DFT results

a single Mo adatom on the Co_0.75Ir_0.25 top layer of Co(0001) was studied in RPBE (remark: functionals disagree on its spin; the added element's arrangement is assumed), where its minimum adatom–Co distance at the TS of the lowest-barrier hop equals 2.16 angstrom, its z_TS − z_top(clean) for the lowest-barrier hop equals 1.74 angstrom, its QTAIM (Bader) charge at the saddle point of the lowest-barrier hop equals 0.49 e and its Hirshfeld spin moment (absolute value) of the diffusing adatom at the top of the lowest hopping barrier equals 1.26 Bohr magnetons.